When La2IrSi3 in P6/mmm is calculated with PBE, the net magnetization is 0.00 μ_B/atom.

When Mg3SbAs in #156 is calculated with r2SCAN, the formation energy from the elements is -0.61 eV per atom.

When Ba2SeCl3 in I4/mmm is calculated with HSE06, the computed direct band gap is 2.80 eV.

When MnFeCo4P2 in #129 is calculated with r2SCAN, the formation energy from the elements is -0.27 eV per atom.

When Li2EuSn in Fm-3m is calculated with r2SCAN, the bulk modulus K is 35 GPa.

When sodium periodate in #152 is calculated with PBE, the rigidity modulus is 1.3 GPa and the elastic modulus (E) is 4 GPa.

When Rb2Be2O3 in R-3c is calculated with r2SCAN+rVV10, the D_calc is 3.65 g cm⁻³, the decomposition energy ΔEd (compound minus competing phases) is 29 meV atom⁻¹ and the cohesive energy (E_coh) is 4.86 eV per atom.

When Fe3PtB in #221 is calculated with r2SCAN, the formation energy from the elements is 0.04 eV per atom.

When CuMn5Ge2O12 in #1 is calculated with r2SCAN, the computed energy gap is 0.12 eV.

We ran PBE on Li4Ba in I4/mmm and found that its D_calc is 1.79 g cm⁻³, its decomposition energy ΔEd (compound minus competing phases) is 44 meV atom⁻¹, its cohesive energy (E_coh) is 1.62 eV per atom and its electronic density of states at the Fermi level N(EF) is 0.59 per eV per atom.

We ran PBE on Mg2ZnF6 in I41/amd and found that its formation energy from the elements is -3.09 eV per atom.

When Nb4MoC5 in I4/m is calculated with r2SCAN, the formation energy from the elements is -0.48 eV per atom.

When RbCN in Imm2 (compare: mixture) is calculated with PBE against the same mixture, the PBE decomposition energy Ed (compound minus competing-phase mixture) is 89 meV atom⁻¹.

When Ba2NiTcO6 in #225 is calculated with r2SCAN, the D_calc is 6.79 g cm⁻³, the decomposition energy ΔEd (compound minus competing phases) is -30 meV atom⁻¹, the cohesive energy (E_coh) is 5.43 eV per atom and the electronic density of states at the Fermi level N(EF) is 0.48 per eV per atom.

We ran r2SCAN on KTi4As5 in #187 and found that its bulk modulus K is 80 GPa.

We ran r2SCAN on CsAuS2 in #127 and found that its volume is 29.6 Å³/atom.

We ran r2SCAN+rVV10 on SbTeI in P3m1 and found that its net magnetization is 0.00 μ_B/atom.

We ran HSE06 on BiBO3 in P21 and found that its computed direct band gap is 4.35 eV.

When rubidium tetrafluoroaluminate in #127 is calculated with diffusion Monte Carlo on cohesion (with LDA's fixed nodes, against r2SCAN), the cohesive energy correction ΔE_coh from diffusion quantum Monte Carlo is 0.04 eV per atom.

We ran r2SCAN+rVV10 on RbMn2Zn2As3 in #53 and found that its D_calc is 5.18 g cm⁻³, its decomposition energy ΔEd (compound minus competing phases) is -16 meV atom⁻¹ and its cohesive energy (E_coh) is 3.02 eV per atom.

When ZnBe4O5 in #82 is calculated with r2SCAN, the bulk modulus K is 206 GPa.

We ran HSE06+D3 on gamma-palladium chloride in #14 and found that its computed direct band gap is 2.50 eV, its D_calc is 4.56 g cm⁻³ and its decomposition energy ΔEd (compound minus competing phases) is -210 meV atom⁻¹. As measured, PdCl2 (phase not stated) has a density of 4 g/cm³ (291 K).

We ran r2SCAN+rVV10 on CsFeZrSe3 in #63 and found that its largest atomic magnetic moment is 2.99 μ_B, its μ0M is 0.22 T, its abs((N_↑ − N_↓)/(N_↑ + N_↓)) at EF is 100 % and its energy by which FM order is favored over the best competing order is 25.3 meV per magnetic atom.

We ran PBEsol, on the structure from r2SCAN, of the electrons alone, at long wavelengths on LuAP perovskite and found that its index of refraction (GGA-PBEsol) is 2.035 and its optical birefringence from the PBEsol functional is 0.041. When it is measured, the refractive index is 1.94 (298 K, Ce-activated).